r²SCAN+U predicts that Fe4Mn4F25 in P1, triclinic has a ρ of 3.51 g/cm^3 and a signed distance to the hull of all other phases (positive above) of 70 meV per atom.

r2SCAN gives RhLaB in Pbam, orthorhombic a ρ of 7.82 g/cm^3, a signed distance to the hull of all other phases (positive above) of 204 meV per atom, a cohesive energy per atom of 5.73 eV/atom and a Fermi-level density of states of 0.55 per eV per atom.

r2SCAN predicts that Co2Pd14S7 in Fmm2 has a magnetic moment per atom of 0.0 Bohr magnetons per atom.

r²SCAN+U gives ZnCuO2 in C2/m, monoclinic an atomic volume of 10 Å³ per atom.

r2SCAN predicts that CuY3Te5(20-3) surface in Cm, monoclinic has a specific surface energy of 0.4 J/m2.

HSE06 predicts that Li15Mn4O13P7 in P-42m, tetragonal has an atomic volume of 12 Å³ per atom.

r2SCAN gives Mo2C in I41/amd, tetragonal an atomic volume of 12 Å³ per atom.

r2SCAN predicts that Sc6Ge in Pbcm has a calculated band gap of 0.0 eV.

r2SCAN predicts that Sr4ON2 in P4122, tetragonal has a magnetic moment per atom of 0.0 Bohr magnetons per atom.

r2SCAN predicts that Nb7Mg9O24(01-12) surface in R3, rhombohedral has a specific surface energy of 1.2 J/m2.

r2SCAN predicts that Ta7LuO19(0001) surface in P-6c2, hexagonal has a specific surface energy of 1.6 J/m2.

r2SCAN predicts that Ga2BeGeN4 in Pna21, orthorhombic has an atomic volume of 10 Å³ per atom.

r2SCAN predicts that WGa2CaTe6 in P-1, triclinic has a ρ of 5.50 g/cm^3, a signed distance to the hull of all other phases (positive above) of 71 meV per atom, a cohesive energy per atom of 3.49 eV/atom and a Fermi-level density of states of 0.18 per eV per atom.

r2SCAN gives SnCo2Zn11Cd4S18 in P3m1, trigonal an atomic volume of 21 Å³ per atom.

In experiments on Fe3O4 (magnetite), the saturation moment per atom is 0.586 μB (extrapolated to 0 K). r²SCAN+U predicts that Fe3O4 in Ama2, orthorhombic has a magnetic moment per atom of 0.0 Bohr magnetons per atom.

r2SCAN predicts that La2MgSi2 in P4/mbm (no spin) has a formation energy of -0.7 eV/atom.